* CsMgBr3 (P6_3/mmc, #194): DFT-PBEsol C33 43.32 GPa, C44 1.42 GPa, Poisson's ratio (Voigt–Reuss–Hill average) 0.337
* TaCo2As2 (P-3m1, #164): DFT-PBEsol C33 275.9 GPa, C44 67.05 GPa, Poisson's ratio (Voigt–Reuss–Hill average) 0.354, isotropic aggregate V_P 5.178 km s⁻¹, transverse elastic wave velocity in the polycrystal 2.459 km s⁻¹, θ_D^el 338.0 K
* ordered Ga0.8Al0.2Sb (R3m, #160): DFT-PBEsol C33 104.7 GPa, C44 27.25 GPa, Poisson's ratio (Voigt–Reuss–Hill average) 0.253, empirical-model Hv 4.657 GPa, isotropic aggregate V_P 4.193 km s⁻¹, transverse elastic wave velocity in the polycrystal 2.413 km s⁻¹
* SrRuRhAs2 (I-4m2): hybrid DFT (HSE06) C33 91.07 GPa, C44 22.22 GPa, Poisson's ratio (Voigt–Reuss–Hill average) 0.290, isotropic aggregate V_P 4.389 km s⁻¹, transverse elastic wave velocity in the polycrystal 2.385 km s⁻¹, θ_D^el 293.0 K
* PdGaO2 (R-3m): DFT-PBEsol C33 574.1 GPa, C44 43.46 GPa, intraband plasma frequency ω_p (isotropic average) 3.844 eV, Drude ħω_p (ab-plane component) 4.644 eV, c-axis unscreened plasma energy 1.092 eV, mean ρ_0 × λ over crystal directions 24.22 10⁻¹⁶ Ω m²
* Co2InGe2 (P-3m1): DFT-PBEsol C33 355.5 GPa, C44 48.01 GPa, Poisson's ratio (Voigt–Reuss–Hill average) 0.345, isotropic aggregate V_P 4.846 km s⁻¹, transverse elastic wave velocity in the polycrystal 2.358 km s⁻¹, θ_D^el 320.5 K
* Ca2LuS3 (P-3m1, #164): DFT-PBEsol C33 128.2 GPa, C44 65.50 GPa, Poisson's ratio (Voigt–Reuss–Hill average) 0.224, isotropic aggregate V_P 5.553 km s⁻¹, transverse elastic wave velocity in the polycrystal 3.311 km s⁻¹, θ_D^el 396.7 K
* Pt2Ni2GeSi (P4mm, #99): DFT-PBEsol C33 370.1 GPa, C44 49.30 GPa, intraband plasma frequency ω_p (isotropic average) 3.542 eV, Drude ħω_p (ab-plane component) 3.708 eV, c-axis unscreened plasma energy 3.184 eV, mean ρ_0 × λ over crystal directions 28.95 10⁻¹⁶ Ω m²